r²SCAN+rVV10 gives tetragonal (P42/nmc) HfO2 with Co on 9.38% of the cation sites and compensating vacancies on 4.69% of the O sites (stress-free, one quasi-random Hf29Co3O61 cell) (remark: this method missed its lab check; the tetragonal cell is distorted, and is tetragonal only on average) a relative energy with respect to the ferroelectric Pca2_1 phase of -25.1 meV per formula unit.
RPBE//rev-vdW-DF2 predicts that the reaction AlH2(Cp)* → AlH(Cp)* + H* on Al/Co-terminated CoAl(110) has a reaction barrier measured from the adsorbed reactant of 0.04 eV and a transition-state energy relative to the gas-phase reactant of -2.26 eV.